DFT results

scalar-relativistic r2SCAN predicts that the cobalt–germanium neutral-atom pair in isolation (lowest-energy state found, separate α and β spatial orbitals) has a difference between the numbers of majority- and minority-spin electrons at 0.25 Å of 1, a difference between the numbers of majority- and minority-spin electrons at 0.3 Å of 3, a difference between the numbers of majority- and minority-spin electrons at 0.35 Å of 1, a difference between the numbers of majority- and minority-spin electrons at 0.4 Å of 1, a difference between the numbers of majority- and minority-spin electrons at 0.45 Å of 1 and a difference between the numbers of majority- and minority-spin electrons at 0.5 Å of 1.
HSE predicts that ZrCu2Cd (space group #225) (cell and coordinates from the r²SCAN meta-GGA) has a resistivity–mean free path product, constant-λ approximation of 17.5 ×10⁻¹⁶ Ω m².
r2SCAN+rVV10 gives H2S on clean Ta(110) (adsorbed without dissociation, 0.81/nm²) (remark: at best metastable, as a reacted form is lower in r2SCAN+rVV10) a q_ads (Bader, net) of -0.34 e and a ΔΦ_ads of -0.58 eV.
r2SCAN+rVV10 on rescaled r2SCAN geometries gives O at a vacancy trap on the Al sublattice of TiAlN2 (space group #141) (O neighbours: 2 Al + 3 Ti + 1 N, host N in off-lattice positions) (remark: not checked against measurements; a site further from the vacancy may bind it more; the lone vacancy reconstructs, with one Ti atom moved from its own site to a site of Al) an interstitial O–vacancy binding energy without zero-point correction (positive = attractive) of -0.13 eV and an E_b(O–vacancy) for interstitial O (positive = bound, incl. r²SCAN ZPE) of -0.13 eV.